Simulation summary

[harmonic transition-state theory on rev-vdW-DF2] dissociation of adsorbed CH3CH2C(O)CHCCCH into adsorbed CH2CH2C(O)CHCCCH and H on Ir(100) (remark: this method missed its lab check on barriers): log10 of the forward rate constant in s⁻¹ at 200 °C = 9.1, log10 of the forward rate constant in s⁻¹ at 300 °C = 9.6, log10 of the forward rate constant in s⁻¹ at 400 °C = 10.1, log10 of the reverse rate constant in s⁻¹ at 300 °C, per site at unit coverages = 5.8
[harmonic transition-state theory on r2SCAN+rVV10//rev-vdW-DF2] Al(CH3)2* + RhCl(CO)2* → Al(CH3)2Cl* + Rh(CO)2* on Rh(100) (remark: the same calculation in rev-vdW-DF2 missed its lab check on barriers): log10 of the forward rate coefficient in s⁻¹ per surface site at 200 °C, for unit coverages of the reactants = 7.5, log10 of the forward rate coefficient in s⁻¹ per surface site at 300 °C, for unit coverages of the reactants = 8.2, log10 of the forward rate coefficient in s⁻¹ per surface site at 400 °C, for unit coverages of the reactants = 8.7, log10 of the reverse rate constant in s⁻¹ at 300 °C, per site at unit coverages = 6.5
[harmonic transition-state theory on optB88-vdW//rev-vdW-DF2] reaction CH3OH* + Cl* → CH3O* + HCl* on Mo(110) precovered with 8.9 Cl per nm², 1.12 nm² surface supercell (remark: the same calculation in rev-vdW-DF2 missed its lab check on clean surfaces' barriers; the saddle has no imaginary mode on a rigid slab): log10 of the forward rate coefficient in s⁻¹ per surface site at 200 °C, for unit coverages of the reactants = 3.6, log10 of the forward rate coefficient in s⁻¹ per surface site at 300 °C, for unit coverages of the reactants = 4.6, log10 of the forward rate coefficient in s⁻¹ per surface site at 400 °C, for unit coverages of the reactants = 5.3
[harmonic transition-state theory on r2SCAN+rVV10//rev-vdW-DF2] HCOOH* dissociation to COOH* and H* on the PhEt-covered Ru(10-15) surface (1.8 PhEt/nm²), 1.69 nm² cell, PhEt: ethylbenzene (remark: the same calculation in rev-vdW-DF2 missed its lab check on clean surfaces' barriers; an adsorbed state may be short-lived; the saddle is mainly another motion than the bond's breaking): log10 of the forward rate constant in s⁻¹ at 200 °C = 10.8, log10 of the forward rate constant in s⁻¹ at 300 °C = 11.2, log10 of the forward rate constant in s⁻¹ at 400 °C = 11.5